Calculated properties

SbP₃O₉ (space group Cc, monoclinic)
functional: r²SCAN
elastic constant (C46): 10.4 GPa

francium silver fluoride Fr₂AgF₄ (space group Cmce, orthorhombic)
functional: r²SCAN
hole mass (along b): 1.0 m_e
hole mass (along c): 1.0 m_e

rubidium cobalt zinc hydride RbCoZnH₆ (space group P312, trigonal)
functional: r2SCAN shifted to the HSE06 gap
refractive index at long wavelengths: 1.87
electronic permittivity: 3.49
refractive index at 589 nm: 1.91
birefringence at long wavelengths: 0.156
birefringence at 589 nm: 0.181
Abbe number: 26

Sb₂Se (space group P2/m, monoclinic)
functional: r2SCAN+rVV10
unscreened plasma energy of free electrons: 6.95 eV
least unscreened plasma energy over polarisations: 6.36 eV
lowest plasmon: 16.60 eV
plasmonic quality −ε1/ε2 at 633 nm: 1.1
sunlight absorbed by an opaque piece: 21 %
daylight through a 10 nm film: 17 %

intermetallic Mg₁₂InGa₆ (space group R3̄, rhombohedral)
functional: r²SCAN
interband ε2 (0.5 eV): 210
interband ε2 (0.75 eV): 111
interband ε2 (1 eV): 87
interband ε2 (1.25 eV): 61
interband ε2 (1.5 eV): 47
interband ε2 (2 eV): 22

intermetallic Ba₈RhPd₂In (space group P2/m, monoclinic)
functional: r²SCAN
net moment: 0.1 μB/atom

ordered ZrI₀.₅Br₂.₅ (space group Amm2, orthorhombic)
functional: r2SCAN+rVV10
energy above hull: 3 meV/atom
cohesive energy: 4.11 eV/atom
density: 4.55 g/cm³
formation energy with spin-orbit coupling: -1.498 eV/atom

intermetallic V₂Rh₃Cu (space group Cmmm, orthorhombic)
functional: r²SCAN
electrons per atom (filled shells, V 3d): 3.8
band centre from the Fermi level (filled shells, V 3d): -2.42 eV
electrons per atom (filled shells, Rh 4d): 8.3
band centre from the Fermi level (filled shells, Rh 4d): -3.21 eV
electrons per atom (filled shells, Cu 3d): 9.7
band centre from the Fermi level (filled shells, Cu 3d): -3.22 eV